DFT results

| Formula | Space group | System | Functional | Remark | Result |
|---|---|---|---|---|---|
| BaBiCdPSr(010) surface | Cmc21 | 17.0 Å thick film | HSE | - | surface energy 0.79 J/m2 |
| TlSe-type InGaTe2 | I4/mcm | Hf substituting for In, 1 in 8 | r²SCAN | doubtful: the cell's symmetry or starting geometry may have kept it from a lower structure | substitution energy 1.67 eV |
| titanium monoboride(100) surface | Cmcm | 6.5 Å thick film | HSE | doubtful: it includes the strain energy of another functional's geometry | surface energy 3.56 J/m2 |
| AgMg2Y | - | thin film exposing the (110) face, thickness ~7 Å, In replacing the outermost Mg atoms | optPBE-vdW | - | density of states within about 0.2 eV of the Fermi level 0.628 states/eV per atom |
| Au8Ca3Sn3 | P-1 | neutral interstitial oxygen atom, relative to the pure elements, supercell of 28 atoms | optPBE-vdW | doubtful: it includes the strain energy of another functional's geometry | formation energy -2.53 eV |
| TiMoC | R3m | Ta substituting for Mo (site 2 of 2), 1 in 8 | HISS | - | density of states within about 0.4 eV of the Fermi level 0.484 states/eV per atom |
| AlAsInP | Pmn21 | - | r²SCAN | - | lattice constant a 4.094 Å; lattice constant b 8.168 Å; lattice constant c 5.787 Å; density 4.251 g/cm³; mean distance to the nearest neighbour 2.430 Å; shortest distance between two atoms 2.356 Å |
| Rh2O3 | Pbcn | (100) surface, 14.5 Å film | HSE | - | ionization energy 5.54 eV |
| Cd3O8Sn2Zn | Imm2 | neutral cadmium antisite on the tin site, calculated in a cell of 28 atoms | r²SCAN+D3(BJ)-ATM | - | net spin moment of the cell 2 μB; largest spin moment on one atom 0.371 μB |
| BaRh2Zn | R-3m | - | HSE | - | elastic constant C33 116.0 GPa; elastic constant C44 8.95 GPa; Poisson's ratio (Hill average) 0.336 |
| Cu2C2N2SeS | Pm | - | r²SCAN | - | hole mass (harmonic mean over directions) 0.613 m_e |
| Ag2NiPd6Sn3 | C2/m | - | r²SCAN | doubtful: it includes the strain energy of another functional's geometry | formation energy -0.31 eV/atom |
| Pt5Ru3 | P4/mmm | - | r²SCAN | - | density of states within about 0.4 eV of the Fermi level 1.249 states/eV per atom |
| indium monobismuthide | P-6m2 | substitutional tin impurity at the indium site, 1 of 18 replaced | GGA-PBEsol | doubtful | substitution energy -0.02 eV |
| CoHf3 | Cmcm | neutral hafnium vacancy (15-fold site), calculated in a cell of 24 atoms | GGA-PBEsol | - | density of states within about 0.4 eV of the Fermi level 1.104 states/eV per atom |
| InGa7N8 | Pm | - | HSE | - | calculated widest gap near the Fermi level 2.576 eV; calculated gap between filled and empty levels 2.576 eV |
| MgRhY | Pnma | substitutional zinc impurity at the magnesium site, 1 of 8 replaced | r²SCAN+SOC | doubtful: it includes the strain energy of another functional's geometry | substitution energy -0.23 eV |
| AlGa5P5Sb | Pmm2 | - | r²SCAN | - | calculated widest gap near the Fermi level 1.089 eV; calculated gap between filled and empty levels 1.089 eV |
| As3SiTi2 | P-4m2 | neutral arsenic vacancy (8-fold site), calculated in a cell of 48 atoms | GGA-PBEsol | - | density of states within about 0.4 eV of the Fermi level 0.364 states/eV per atom |
| AlAs8Ga4Sc3 | Pm | - | PET-OMat-S (machine-learned potential) | - | bulk modulus 56 GPa |
| BaMgO7Te2 | Ama2 | substitutional bismuth impurity at the tellurium site (4-fold site), 1 of 12 replaced | r²SCAN | doubtful: the cell isn't fully relaxed | net spin moment of the cell 1 μB; largest spin moment on one atom 0.175 μB |
| Al3Ga2Mg3Pd | P31m | neutral aluminum vacancy, relative to the pure elements, supercell of 27 atoms | WC | doubtful: it includes the strain energy of another functional's geometry | formation energy 1.55 eV |
| Hf4InN2Zn | P-6m2 | neutral zinc antisite on the indium site, calculated in a cell of 32 atoms | r²SCAN | - | density of states within about 0.4 eV of the Fermi level 0.314 states/eV per atom |
| alpha-diplatinum silicide | - | substitutional hafnium impurity at the platinum site, 1 of 16 replaced | mBEEF | - | density of states within about 0.4 eV of the Fermi level 0.345 states/eV per atom |
| Mg2AlNb6C3 | Cm | - | r²SCAN | - | density 5.995 g/cm³; mean distance to the nearest neighbour 2.381 Å; lattice constant a 5.417 Å; lattice constant b 9.379 Å; lattice constant c 7.515 Å; β of the conventional cell 103.9 ° |
| AsBr2Ca4P | P2/m | substitutional iodine impurity at the bromine site (site 2 of 2), 1 of 8 replaced | r²SCAN | - | lattice constant a 7.422 Å; lattice constant b 4.283 Å; lattice constant c 7.516 Å; mean distance from the doped site to its 6 nearest neighbours 3.275 Å; change in volume per atom 1.364 % |
| AgAuF5 | C2/c | substitutional zinc impurity at the silver site, 1 of 4 replaced | rev-vdW-DF2 | - | net spin moment of the cell 1 μB; largest spin moment on one atom 0.370 μB |
| AgBiSn | R-3m | neutral silver antisite on the tin site, calculated in a cell of 24 atoms | GGA-PBEsol | - | density of states within about 0.4 eV of the Fermi level 0.273 states/eV per atom |
| copper germanium sulphide | Imm2 | substitutional silicon impurity at the sulfur site (next to 2 Cu and 2 Ge), 1 of 15 replaced | r²SCAN+SOC | - | density of states within about 0.4 eV of the Fermi level 0.242 states/eV per atom |
| AuRh2Zr2 | P4/mbm | - | optB86b-vdW | - | density of states within about 0.2 eV of the Fermi level 0.723 states/eV per atom |
| Al3F18Gd2La | Immm | - | GGA-PBEsol | - | formation energy -3.80 eV/atom |
| AsAuO3 | C2/m | - | HSE | - | calculated widest gap near the Fermi level 0.339 eV; calculated gap between filled and empty levels 0.339 eV |